Simulation summary

1. Ti$_{5}$Co$_{2}$B$_{12}$ in Immm, orthorhombic: r2SCAN meta-GGA shear modulus 246 GPa, modulus of elasticity 566 GPa